Within r2SCAN meta-GGA, an O atom (bonded to 1 Ga and 2 Zn; 2.93 Å from the defect) at an O vacancy (charge 0; the missing O was bonded to 2 Ga and 1 Zn; nearest metals In at 2.1 Å, Zn at 2.1 Å, Ga at 2.2 Å, Ga at 2.9 Å and In at 3.2 Å) in amorphous-phase InGaZnO₄ (remark: not checked against measurements; a learned potential made the glass; with the core hole its sign may differ) is found to have an initial-state O 1s binding-energy shift (relative to its element's mean in the defect-free film) of 0.23 eV and an initial-state O 1s binding-energy shift (relative to the same atom without the defect) of 0.61 eV.

Within r2SCAN meta-GGA, an O atom (of a hydroxyl; neighbours In at 2.13 Å (which has 6 O), In at 2.18 Å (6 O), In at 2.51 Å (5 O); H at 1.004 Å; 1.0 Å from the defect) at interstitial H (charge -1; as a hydroxyl; nearest metals In at 2.8 Å, In at 2.8 Å, In at 2.9 Å, In at 3.0 Å and In at 3.1 Å) in amorphous In-Ga-Zn oxide (In:Ga:Zn = 2:1:1) (remark: not checked against measurements; a learned potential made the glass; it may ionize in a larger cell; metals trap two of the electrons, and in HSE06 such forms are almost never as stable as charge +1; includes a lasting rearrangement of the glass; without the cell's charged background, about 0.2 eV higher per unit of positive charge; with the core hole its sign may differ) is found to have an initial-state O 1s binding-energy shift (relative to its element's mean in the defect-free film) of 0.27 eV and an initial-state O 1s binding-energy shift (relative to the same atom without the defect) of -0.02 eV.

An O atom (bonded to 2 In and 3 Zn; to 2 In and 2 Zn without the defect; 3.08 Å from the defect) at an O vacancy holding one H (charge +1; as H on metal; the missing O was bonded to 1 In and 2 Zn; nearest metals Zn at 1.8 Å, In at 2.0 Å, Zn at 2.8 Å, Zn at 2.9 Å and Zn at 3.0 Å) in a-InGaZnO (In:Ga:Zn = 1:1:2) was studied in r2SCAN meta-GGA (remark: not checked against measurements; a learned potential made the glass; without the cell's charged background, about 0.2 eV higher per unit of positive charge; with the core hole its sign may differ), where its initial-state O 1s binding-energy shift (relative to its element's mean in the defect-free film) equals 0.29 eV and its initial-state O 1s binding-energy shift (relative to the same atom without the defect) equals 0.28 eV.